Mo-site Ba in free-standing 2H-MoS₂ single layer by r2SCAN+rVV10 (remark: the same atoms are lower as another defect; a lower bound, as the guest's own compounds aren't counted; not checked against measurements) → E_f (q = 0, Mo-rich, μ_Ba = μ(bcc Ba)) 5.36 eV, E_f (q = 0, S-rich, μ_Ba = μ(bcc Ba)) 2.59 eV
(0001)-oriented β-Si₃N₄ with 6.0 NH₂ and 6.0 NH surface species per nm², band of the rock of CH3 bonded to N (mixed with the antisymmetric deformation of CH3 bonded to N; the highest in wavenumber of 4 such; one mode per cell) at the reacting site after the step N-H* + SiMe3(NMe2) → N-SiMe2(NMe2)* + CH4, cell area 1.5 nm² by rev-vdW-DF2 (remark: not checked against measurements; the product may have lower forms) → IIR per cell (E ⊥ surface) 9.5 km/mol
gaseous C2F2, name: difluoroacetylene by ωB97M-V//ωB97X-D3(BJ) → E(cation//cation) − E(cation//neutral) -0.32 eV
Si(100)-(2×1) with every dimer capped by one OH and one H, the OH groups aligned on one side of the row, O atom (in a molecule with no bond to the surface; bonded to C; accepting an H bond from O) of intact adsorbed HCOOH, adsorbed at a surface density of 0.85 × 10¹⁴ per cm² by r2SCAN on r2SCAN+rVV10 geometries (remark: at best metastable, as a reacted form is lower; less sure, as electrons probably drifted into a level that the hole pulls down) → Bader charge on core-ionised O, counting the hole's positive charge -0.70 e, adsorbate Bader electron gain in the core-hole state (overstates charge transfer) 0.16